DFT results

a-InGaZnO₄ model prepared by cooling at 270 K/ps, O atom (bonded to 2 In and 1 Ga; 3.08 Å from the defect) at an O vacancy (charge +2; the missing O was bonded to 1 In, 1 Ga and 2 Zn; nearest metals In at 2.4 Å, Zn at 2.4 Å, Ga at 2.6 Å, Zn at 3.0 Å and Zn at 3.2 Å)
functional: r2SCAN
remark: such values missed their lab check; a learned potential made the glass
¹⁷O C_Q: 4.77 MHz
quadrupolar asymmetry parameter ηQ: 0.49